Computed values

At the DFT-r2SCAN level, rhombohedral potassium lutetium sulfide KLuS₂ in R3̄m shows a magnetic moment of 0.00 μB per atom.

At the DFT-r2SCAN level, rhombohedral strontium cadmium oxide SrCdO₂ in R3̄m shows a V/N of 14.8 Å³ per atom.

According to r2SCAN+D4, AsHF6 in P1 has a V/N of 11.8 Å³ per atom.

At the r2SCAN+U level, orthorhombic FeGaO₂(OH)₂ in Fdd2 shows a V/N of 8.0 Å³ per atom.

According to a search for the first decomposition (r2SCAN), in part estimated by learned potentials, tetragonal lithium thallium calcium oxide LiTlCa₂O₄ in I4/mmm has a weight fraction released as O₂ in the first step of 3.6 %.

At the r2SCAN+rVV10 level, orthorhombic rubidium mercury selenide Rb₂HgSe₂ in Ibam shows a mass density of 5.05 g/cm3 and a cohesive energy of 2.56 eV atom⁻¹.

According to DFT-r2SCAN, Rb5Al4F17 in P4/mmm has a V/N of 14.5 Å³ per atom.

At the DFT-r2SCAN level, orthorhombic potassium palladium phosphide K₂PdP₂ in Cmcm shows a bulk modulus of 26 GPa.

According to r2SCAN+rVV10, hexagonal rubidium telluride Rb₂Te in P6₃/mmc has a magnetic moment of 0.00 μB per atom.

According to r2SCAN+U, monoclinic VBrCl₂ in C2/m has a ΔH_f of -1.34 eV atom⁻¹.

According to DFT-r2SCAN, tetragonal Pt₂CuZn intermetallic in P4/mmm has a mass density of 15.61 g/cm3, a ΔE vs. competing phases of -6 meV/atom, a cohesive energy of 4.60 eV atom⁻¹ and an electronic density of states at the Fermi level N(E_F) of 0.35 per eV per atom.

At the PBE force theorem, mean field level, Fe6NiRh in I4/mmm (transition: Curie) shows a mean-field Curie temperature from the magnetic force theorem of 1829 K.